DFT results

Compound & Space group & Functional & Remark & Result \\
\hline
Tl$_2$Se$_2$O$_5$ & P1, #1 & r2SCAN & - & electron density-of-states effective mass 1.5 m_0; conduction band effective density of states N$_c$ at room temperature 4.6e+19 cm⁻³; splitting between the lowest and second-lowest conduction bands 0.35 eV; m$_h$* 3.3 m_0; valence band DOS mass 5.3 m_0; effective density of states in the valence band at room temperature 3.1e+20 cm⁻³ \\
Na2AgTcF8 & Cmmm & r2SCAN & - & maximum spin moment within an atomic sphere 1.66 μB \\
NaCuSbTe$_3$ & P2$_1$/m, #11 & r2SCAN+rVV10 & - & plasma energy ħω_p 1.67 eV; Fermi velocity v$_F$ (rms) 2.79 ×10⁵ m/s; product of resistivity and mean free path 54.6 ×10⁻¹⁶ Ω m²; lowest Drude plasma frequency 1.04 eV; largest principal plasma frequency 2.29 eV; ρλ product along the best axis 29.4 ×10⁻¹⁶ Ω m² \\
KRhAs$_2$O$_7$ & P$\bar{1}$, #2 & r2SCAN & - & mean atoms-in-molecules (AIM) basin volume for K 20.2 Å^3; mean atoms-in-molecules (AIM) basin volume for Rh 11.7 Å^3; mean atoms-in-molecules (AIM) basin volume for As 8.1 Å^3; mean atoms-in-molecules (AIM) basin volume for O 15.0 Å^3 \\
BaCO$_3$ (barium carbonate) & C2/m, #12 & r2SCAN & - & Ba 5p orbital occupancy per atom 6.0; occupied Ba 5p band centre relative to the VBM -10.74 eV; C 2p orbital occupancy per atom 1.4; occupied C 2p band centre relative to the VBM -5.73 eV; O 2p orbital occupancy per atom 4.9; occupied O 2p band centre relative to the VBM -2.95 eV \\
BaCaSb$_4$ & Pm, #6 & r2SCAN+rVV10 & metallic, and in good metals electrons carry most of the heat & bulk-to-shear modulus ratio 1.83; longitudinal elastic wave velocity (v$_l$) 3.31 km s⁻¹; transverse wave speed c$_T$ 1.86 km s⁻¹; v$_m$ 2.07 km s⁻¹; Debye temperature θ$_D$ 194 K; glass limit of κ$_{lat}$ 0.39 W/(m·K) \\
VRh$_6$Zn & P4/mmm, #123 & r2SCAN & - & worst-axis ρ$_{0λ}$ 8.93 ×10⁻¹⁶ Ω m² \\
Ag3(CO3)2 & P-1 & r2SCAN+rVV10 & - & Ag 4d orbital occupancy per atom 9.7; occupied Ag 4d band centre relative to the VBM -2.97 eV; C 2p orbital occupancy per atom 1.4; occupied C 2p band centre relative to the VBM -7.24 eV; O 2p orbital occupancy per atom 4.7; occupied O 2p band centre relative to the VBM -4.61 eV \\
CNS$_2$F$_5$ & P$\bar{1}$, #2 & r2SCAN+rVV10 & - & energy above the convex hull 324 meV atom⁻¹; atomisation energy per atom 3.63 eV atom⁻¹; crystallographic density D$_x$ 2.37 g/cm3 \\
HfFe$_6$Ge$_6$ & P6/mmm, #191 & r2SCAN & - & position of the reflectivity dip 450 nm; reflectivity at the bottom of the spectral dip 46 % \\
ZrPS & Immm, #71 & r2SCAN & - & volume-normalised absorption cross-section of a small spherical particle in water over 400–700 nm 5.7 μm²/μm³; volume-normalised absorption cross-section of a small spherical particle in water over 700–1350 nm 5.3 μm²/μm³ \\
Ba$_3$Sn$_9$Bi$_2$ & Immm, #71 & r2SCAN & - & Ba 5p orbital occupancy per atom 6.0; mean energy of the filled barium 5p states measured from the Fermi level -14.35 eV; Sn 5s orbital occupancy per atom 1.6; mean energy of the filled tin 5s states measured from the Fermi level -7.07 eV; Sn 5p orbital occupancy per atom 2.7; mean energy of the filled tin 5p states measured from the Fermi level -2.90 eV \\
Hf$_4$SnGeN$_2$ & P$\bar{6}$m2, #187 & r2SCAN & - & density of states at the Fermi level with spin-orbit coupling 0.37 per eV per atom \\
Th$_3$PN$_3$ & R$\bar{3}$, #148 & r2SCAN & - & mean atoms-in-molecules (AIM) basin volume for Th 22.3 Å^3; mean atoms-in-molecules (AIM) basin volume for P 31.6 Å^3; mean atoms-in-molecules (AIM) basin volume for N 16.5 Å^3 \\
NaCu$_2$AsSe$_4$ & I$\bar{4}$2m, #121 & r2SCAN & - & mean atomic volume 23.6 Å^3/atom \\
Sr$_2$Bi$_2$S$_5$ & P$\bar{3}$m1, #164 & r2SCAN shifted to the HSE06 gap + SOC & - & calculated absorption edge offset above E$_g$ 0.04 eV; threshold energy for direct absorption of 10 per micrometer 2.09 eV; 589 nm absorption coefficient due to k-conserving transitions 11 per μm; ideal PCE at 0.5 μm absorber thickness (direct transitions only) 29.9 % \\
Be$_3$WN$_4$ & Pmn2$_1$, #31 & r2SCAN & - & electron effective mass along the b axis 1.1 m_0; m$_e$*[001] 1.5 m_0; electron effective mass along a 2.1 m_0 \\
Sr$_6$RhPt$_2$ & P$\bar{3}$1m, #162 & r2SCAN & - & unscreened Drude plasma frequency ħω_p 2.40 eV; energy of the lowest-lying plasmon 6.81 eV; quasi-static Q$_{LSPR}$ (−ε$_1$/ε$_2$) at 633 nm 0.34; total solar absorptance of an opaque surface 50 %; VLT (10 nm film) 51 %; width of the hyperbolic frequency range 0.00 eV \\
WCo$_3$Ni$_4$ & I4/mmm, #139 & r2SCAN & - & density of states at the Fermi level 0.71 per eV per atom \\
LaRhIrAl$_5$ & Imm2, #44 & r2SCAN & - & bulk elastic modulus 99 GPa \\
Rb3SrCd2F9 & P-3m1 & r2SCAN & - & Rb 4p orbital occupancy per atom 6.0; occupied Rb 4p band centre relative to the VBM -8.16 eV; Cd 4d orbital occupancy per atom 9.9; occupied Cd 4d band centre relative to the VBM -4.82 eV; F 2p orbital occupancy per atom 5.8; occupied F 2p band centre relative to the VBM -1.62 eV \\
HfNb$_3$Ga$_2$C$_2$ & P3m1, #156 & r2SCAN & - & Ga 4p orbital occupancy per atom 2.1; mean energy of the filled gallium 4p states measured from the Fermi level -2.89 eV; C 2p orbital occupancy per atom 3.2; mean energy of the filled carbon 2p states measured from the Fermi level -4.52 eV \\
La$_2$MgCu & P4/mmm, #123 & r2SCAN & - & worst-axis ρ$_{0λ}$ 16.2 ×10⁻¹⁶ Ω m² \\
C$_{16}$H$_9$BCl$_4$F$_2$N$_2$O & P$\bar{1}$, #2 & r2SCAN+rVV10 & - & mean atoms-in-molecules (AIM) basin volume for C 9.6 Å^3; mean atoms-in-molecules (AIM) basin volume for H 6.3 Å^3; mean atoms-in-molecules (AIM) basin volume for B 1.2 Å^3; mean atoms-in-molecules (AIM) basin volume for O 15.4 Å^3; mean atoms-in-molecules (AIM) basin volume for N 11.9 Å^3; mean atoms-in-molecules (AIM) basin volume for Cl 29.4 Å^3 \\